First-principles data

At the PBE0-D3(BJ) level, gaseous BBr3(NH2Me) shows a permanent dipole moment of 6.12 D, a HOMO energy level of -7.38 eV, a theoretical E_gap (HOMO-LUMO) of 6.52 eV, a ZPVE of 199.0 kJ/mol, a standard entropy S° at 298 K of 399 J/(mol K) and a harmonic IR peak position of the most intense band of 690 1/cm.
According to ωB97M-V without VV10//ωB97X-D3(BJ), gaseous Si(vinyl)2 (name: divinylsilicon) has a total dipole moment of 1.20 D.
According to scalar-relativistic r2SCAN, an isolated pair of neutral Zr and Pt atoms (lowest electronic state found, positive if the Pt end is positive) has a dipole at 0.35 Å internuclear separation of -1.20 D, a dipole at 0.4 Å internuclear separation of -5.48 D, a dipole at 0.45 Å internuclear separation of -2.56 D, a dipole at 0.5 Å internuclear separation of -1.90 D, a dipole at 0.6 Å internuclear separation of -3.54 D and a dipole at 0.7 Å internuclear separation of -5.15 D.
At the PBE0-D3(BJ) level, gaseous W(iPr)Cl5 shows a permanent dipole moment of 3.01 D, a HOMO energy level of -7.87 eV, a theoretical E_gap (HOMO-LUMO) of 3.39 eV, a ZPVE of 263.2 kJ/mol, a standard entropy S° at 298 K of 498 J/(mol K) and a harmonic IR peak position of the most intense band of 372 1/cm.
According to PBE0-D3(BJ), gaseous Cu(tfac) (tfac: trifluoroacetylacetonato) has a permanent dipole moment of 3.09 D, a HOMO energy level of -6.44 eV, a theoretical E_gap (HOMO-LUMO) of 4.51 eV, a ZPVE of 235.8 kJ/mol, a standard entropy S° at 298 K of 440 J/(mol K) and a harmonic IR peak position of the most intense band of 1320 1/cm.
According to PBE0-D3(BJ), gaseous TiPh(OMe)3 has a permanent dipole moment of 2.02 D, a HOMO energy level of -6.84 eV, a theoretical E_gap (HOMO-LUMO) of 5.80 eV, a ZPVE of 564.9 kJ/mol, a standard entropy S° at 298 K of 575 J/(mol K) and a harmonic IR peak position of the most intense band of 1204 1/cm.
At the ωB97M-V without VV10//ωB97X-D3(BJ) level, gaseous Ge(SiH3) (name: (silyl)germanium) shows a total dipole moment of 0.60 D.
At the scalar-relativistic r2SCAN level, the B–Ir pair (neutral atoms, isolated) (most stable electronic state found, plus sign indicates excess positive charge on the Ir side) shows a dipole at 0.2 Å internuclear separation of -1.96 D, a dipole at 0.25 Å internuclear separation of -2.48 D, a dipole at 0.3 Å internuclear separation of -3.13 D, a dipole at 0.35 Å internuclear separation of -3.48 D, a dipole at 0.4 Å internuclear separation of -3.35 D and a dipole at 0.45 Å internuclear separation of -3.16 D.
At the PBE0-D3(BJ) level, gaseous Mo(OiPr)6 shows a permanent dipole moment of 0.74 D, a HOMO energy level of -7.25 eV, a theoretical E_gap (HOMO-LUMO) of 4.97 eV, a ZPVE of 1549.1 kJ/mol, a standard entropy S° at 298 K of 875 J/(mol K) and a harmonic IR peak position of the most intense band of 608 1/cm.
According to ωB97X-D3(BJ), gaseous HOSiH2OSiH2OSiH2OSiH2F has a permanent dipole moment of 1.35 D.
At the scalar-relativistic r2SCAN level, the S–Zr pair (neutral atoms, isolated) (most stable electronic state found, plus sign indicates excess positive charge on the Zr side) shows a dipole at 1.8 Å internuclear separation of 3.09 D and a dipole at 2 Å internuclear separation of 4.23 D.
According to PBE0-D3(BJ), gaseous SnCl4(NMe3) has a permanent dipole moment of 6.89 D, a HOMO energy level of -8.45 eV, a theoretical E_gap (HOMO-LUMO) of 5.83 eV, a ZPVE of 339.1 kJ/mol, a standard entropy S° at 298 K of 479 J/(mol K) and a harmonic IR peak position of the most intense band of 369 1/cm.
According to scalar-relativistic r2SCAN, the Ti–Sr pair (neutral atoms, isolated) (most stable electronic state found, plus sign indicates excess positive charge on the Sr side) has a dipole at 2 Å internuclear separation of 2.74 D, a dipole at 2.2 Å internuclear separation of 2.11 D, a dipole at 2.4 Å internuclear separation of 1.01 D and a dipole at 2.6 Å internuclear separation of 0.24 D.
At the ωB97M-V without VV10//ωB97X-D3(BJ) level, gaseous RhI2 (name: rhodium diiodide) (remark: a ground state's spin is unsure) shows a total dipole moment of 0.00 D.
At the ωB97M-V without VV10//ωB97X-D3(BJ) level, gaseous BH(OMe)2 (name: dimethoxyborane) shows a total dipole moment of 1.58 D.
According to scalar-relativistic r2SCAN, an isolated pair of neutral N and Cd atoms (lowest electronic state found, positive if the Cd end is positive) has a dipole at 0.45 Å internuclear separation of -2.62 D, a dipole at 0.5 Å internuclear separation of -2.05 D, a dipole at 0.6 Å internuclear separation of -1.82 D, a dipole at 0.7 Å internuclear separation of -1.91 D, a dipole at 0.8 Å internuclear separation of -1.76 D and a dipole at 0.9 Å internuclear separation of -1.33 D.